Computed values

Compound & Case & Theory & Remark & Result \\
\hline
amorphous Ga-Zn-O with Ga:Zn = 5:1 & Zn atom (with a share of the trapped electrons; neighbours O at 1.96, 2.01 and 2.04 Å; nearest metal Ga at 2.54 Å; 2.29 Å from the defect) at interstitial H (charge -1; as a hydroxyl; nearest metals Zn at 2.3 Å, Ga at 2.3 Å, Ga at 2.4 Å, Ga at 2.7 Å and Ga at 3.0 Å) & HSE06 ΔSCF on r2SCAN geometries & not checked against measurements; a learned potential made the glass; metals trap two of the electrons; includes a lasting rearrangement of the glass; without the cell's charged background, about 0.2 eV higher per unit of positive charge & Zn 2p core-level binding energy shift relative to the Zn average in the defect-free film -0.40 eV \\
amorphous 1:1:2 indium-gallium-zinc oxide & Zn atom (neighbours O at 1.93, 1.97 and 2.01 Å; H at 1.65 Å; nearest metal Zn at 2.77 Å; 1.65 Å from the defect) at interstitial H (charge -1; as H on metal; nearest metals Zn at 1.6 Å, Ga at 1.7 Å, Ga at 3.5 Å, In at 3.5 Å and In at 3.6 Å) & LAK ΔSCF on r2SCAN geometries & not checked against measurements; a learned potential made the glass; usually not the lowest form at this charge; without the cell's charged background, about 0.2 eV higher per unit of positive charge & Zn 2p core-level binding energy shift relative to the Zn average in the defect-free film -0.19 eV \\
amorphous In-Zn-O with In:Zn = 1:2 & Zn atom (neighbours O at 1.92, 1.94, 1.98 and 2.00 Å; nearest metal Zn at 2.88 Å; 2.71 Å from the defect) at interstitial H (charge +1; as a hydroxyl; nearest metals Zn at 2.3 Å, Zn at 2.5 Å, Zn at 2.5 Å, In at 2.6 Å and Zn at 2.7 Å) & LAK ΔSCF on r2SCAN geometries & not checked against measurements; a learned potential made the glass; without the cell's charged background, about 0.2 eV higher per unit of positive charge & Zn 2p core-level binding energy shift relative to the Zn average in the defect-free film 0.06 eV \\
amorphous In-Zn-O with In:Zn = 1:5 & Zn atom (neighbours O at 1.83, 1.86 and 1.95 Å; nearest metal Zn at 2.95 Å; 2.75 Å from the defect) at interstitial H (charge +1; as a hydroxyl; nearest metals Zn at 2.2 Å, Zn at 2.3 Å, Zn at 2.5 Å, Zn at 2.8 Å and Zn at 2.9 Å) & r2SCAN ΔSCF & not checked against measurements; a learned potential made the glass; without the cell's charged background, about 0.2 eV higher per unit of positive charge & Zn 2p core-level binding energy shift relative to the Zn average in the defect-free film 0.85 eV \\
amorphous 2:3:1 indium-gallium-zinc oxide & Zn atom (with a share of the trapped electrons; neighbours O at 1.94, 1.99 and 2.00 Å; nearest metal In at 2.82 Å; 3.69 Å from the defect) at interstitial H (charge -1; as a hydroxyl; nearest metals Ga at 2.5 Å, In at 2.7 Å, In at 2.8 Å, In at 3.0 Å and Ga at 3.0 Å) & HSE06 ΔSCF on r2SCAN geometries & not checked against measurements; a learned potential made the glass; it may ionize in a larger cell; metals trap two of the electrons, and in HSE06 such forms are almost never as stable as charge +1; without the cell's charged background, about 0.2 eV higher per unit of positive charge & Zn 2p core-level binding energy shift relative to the Zn average in the defect-free film -0.54 eV \\
amorphous 1:3:6 indium-gallium-zinc oxide & Zn atom (with a share of the trapped electrons; neighbours O at 1.93, 2.02 and 2.12 Å; nearest metal Zn at 2.51 Å; 2.54 Å from the defect) at interstitial H (charge -1; as a hydroxyl; nearest metals Zn at 2.5 Å, Ga at 2.5 Å, Zn at 2.5 Å, Ga at 2.7 Å and Zn at 3.0 Å) & r2SCAN ΔSCF & not checked against measurements; a learned potential made the glass; metals trap two of the electrons, and in HSE06 such forms are almost never as stable as charge +1; includes a lasting rearrangement of the glass; without the cell's charged background, about 0.2 eV higher per unit of positive charge & Zn 2p core-level binding energy shift relative to the Zn average in the defect-free film -0.01 eV \\
amorphous Ga-Zn oxide (Ga:Zn = 1:2) & nearest metal to an H on metal at an O vacancy holding one H (charge +1) & r2SCAN ΔSCF & not checked against measurements; a learned potential made the glass; without the cell's charged background, about 0.2 eV higher per unit of positive charge; some sites include a lasting rearrangement of the glass & minimum Zn 2p core-level binding-energy shift over 5 Zn sites (relative to the Zn mean in the defect-free film) -0.03 eV; highest Zn 2p core-level shift among 5 Zn sites, relative to the mean Zn 2p binding energy of the defect-free film 0.52 eV \\